DFT results

Crystal & Symmetry & System & Theory & Remark & Result \\
\hline
Ta-Au compound TaAu & P4/mmm & (110) facet, 12.2 Å thick layer & rMS-RPBEl & - & density of states within about 0.2 eV of the Fermi level 0.810 states/eV per atom \\
Nb-Pd compound NbPd & - & thin (100)-oriented layer, thickness: approx. 9 Å, indexing: ordered cell, substitution: V for outermost Nb & HSE06 hybrid DFT & - & density of states within about 0.2 eV of the Fermi level 0.440 states/eV per atom; spin polarisation near the Fermi level 24.85 %; largest spin moment on one atom 2.119 μB \\
La₄As₂TeS (110) surface & Imma & 6.1 Å thick layer & r2SCAN meta-GGA & - & density of states within about 0.2 eV of the Fermi level 0.536 states/eV per atom \\
Ti-Ta-W compound TiTa₂W₈ & - & thin (001)-oriented layer, thickness: approx. 14 Å, indexing: ordered cell, substitution: Mo for outermost W & GGA-PBEsol & - & density of states within about 0.2 eV of the Fermi level 0.777 states/eV per atom \\
Nb-Ru compound Nb₇Ru & I4/mmm & (100) facet, 11.4 Å thick layer & r2SCAN meta-GGA & doubtful & density of states within about 0.2 eV of the Fermi level 0.827 states/eV per atom \\
Sc2Ag2Al & Cmmm & - & GGA-PBEsol & - & density of states within about 0.2 eV of the Fermi level 0.865 states/eV per atom \\
FrAgF₅ (francium silver fluoride) & C2/m & (100) facet, 4.4 Å thick layer & HSE06 hybrid DFT & - & density of states within about 0.2 eV of the Fermi level 0.061 states/eV per atom \\
GaGe2Bi & I-42d & (110) surface, 8.5 Å film & TM & - & density of states within about 0.2 eV of the Fermi level 0.207 states/eV per atom \\
MnRu₂As (manganese ruthenium arsenide) & Fm3̄m & (110) facet, 6.3 Å thick layer & GGA-PBEsol & - & density of states within about 0.2 eV of the Fermi level 0.736 states/eV per atom; spin polarisation near the Fermi level 22.34 %; largest spin moment on one atom 3.510 μB \\
Ag4Al3 & Cm & (010) surface, 4.4 Å film & HISS & - & density of states within about 0.2 eV of the Fermi level 0.407 states/eV per atom \\
Sc4NiCu3 & P4/mmm & (110) surface, 4.5 Å film & HSE06 hybrid DFT & - & density of states within about 0.2 eV of the Fermi level 0.700 states/eV per atom \\
Y₂PtTe (yttrium platinum telluride) & R3̄m & (112̄0) facet, 10.2 Å thick layer & r2SCAN meta-GGA & - & density of states within about 0.2 eV of the Fermi level 0.520 states/eV per atom \\
Sr-Cu-Ga compound Sr₃Cu₂Ga₇ & C2/m & (100) facet, 4.6 Å thick layer & optB88-vdW & doubtful & density of states within about 0.2 eV of the Fermi level 0.541 states/eV per atom \\
ThPt2 & I4/mmm & - & SOGGA & - & density of states within about 0.2 eV of the Fermi level 0.322 states/eV per atom \\
Hf-Co-Au compound Hf₃Co₂Au₃ & P6̄2m & (101̄0) facet, 6.0 Å thick layer & HSE06 hybrid DFT & - & density of states within about 0.2 eV of the Fermi level 0.483 states/eV per atom \\
WCo & R-3m & (10-10) surface, 5.4 Å film & r2SCAN meta-GGA & - & density of states within about 0.2 eV of the Fermi level 0.905 states/eV per atom; spin polarisation near the Fermi level -14.60 %; largest spin moment on one atom 1.684 μB \\
PtNiAl2 & - & (110) film, about 8 Å thick, with Fe for the outermost Al & r2SCAN meta-GGA & - & density of states within about 0.2 eV of the Fermi level 0.723 states/eV per atom; spin polarisation near the Fermi level -45.07 %; largest spin moment on one atom 3.379 μB \\
Sc-Hf-Al compound Sc₄HfAl₂ & R3̄m & (0001) facet, 21.8 Å thick layer & HSE06 hybrid DFT & - & density of states within about 0.2 eV of the Fermi level 0.765 states/eV per atom \\
Pd₅Zn₂Si (palladium zinc silicide) & Pbam & (100) facet, 5.4 Å thick layer & r2SCAN+D3(BJ) & - & density of states within about 0.2 eV of the Fermi level 0.402 states/eV per atom \\
Cs₂NbCl₄I₂ (100) surface & I4/mmm & 15.4 Å thick layer & optB88-vdW & - & density of states within about 0.2 eV of the Fermi level 1.277 states/eV per atom \\
Mg-Ag-Sn compound MgAgSn & I4/mmm & (110) facet, 4.5 Å thick layer & GGA-PBEsol & - & density of states within about 0.2 eV of the Fermi level 0.265 states/eV per atom \\
Ti-Ni-Zn compound Ti₄NiZn & P4/mmm & (110) facet, 6.3 Å thick layer & r2SCAN meta-GGA & - & density of states within about 0.2 eV of the Fermi level 0.769 states/eV per atom; spin polarisation near the Fermi level 24.96 %; largest spin moment on one atom 1.159 μB \\
YRu2GeSi & I4mm & - & HSE06 hybrid DFT & - & density of states within about 0.2 eV of the Fermi level 0.366 states/eV per atom \\
EuAu₂Ge₂ (europium gold germanide) & I4/mmm & - & r2SCAN meta-GGA & - & density of states within about 0.2 eV of the Fermi level 0.759 states/eV per atom; spin polarisation near the Fermi level 62.80 %; largest spin moment on one atom 6.461 μB \\